Computed values

Fm-3m Rb2S(111) on Fd-3m Ge(100), fit 2
functional: r2SCAN+rVV10 with HSE06 band edges
valence band offset Ev(Rb2S) − Ev(Ge): -2.17 eV
conduction band offset Ec(Rb2S) − Ec(Ge): 0.116 eV

calcium peroxide (001)/tantalum oxynitride (11-1) interface
functional: r2SCAN+rVV10 with HSE06 band edges
valence band offset Ev(CaO2) − Ev(TaON): -0.181 eV
conduction band offset Ec(CaO2) − Ec(TaON): 1.85 eV